Computed values

BaSrLaBiO6 in P-1
functional: Meep, on r2SCAN with the gap of HSE06
efficiency of one zone of a flat lens at a wavelength of 633 nm: 28.8 %

ZnIn2SnO6 in R3
functional: HSE06
formation energy: -1.58 eV atom⁻¹

Mg2Al2Te2Se3 in P-3m1
functional: PBEsol, with the gap widened to HSE06's
high-frequency dielectric constant with the band gap corrected to the HSE06 value: 6.3
static relative permittivity εr with the bandgap opened to match HSE06: 12.3

CsAgTe3 in C2/c
functional: r2SCAN+rVV10
average volume per atom: 37.5 Å^3/atom

Na4Ge2Te5 in P-1
functional: r2SCAN
formation energy: -0.72 eV atom⁻¹

Zr3SnC in Cmcm, (010) slab
functional: r2SCAN
surface formation energy: 1.67 J/m^2

ScCoGa5 in P4/mmm
functional: r2SCAN
shear modulus: 60 GPa
Young's modulus of elasticity: 151 GPa

Ho2FeAl3 in R-3m, (11-23) slab
functional: r2SCAN+rVV10
WF: 3.72 eV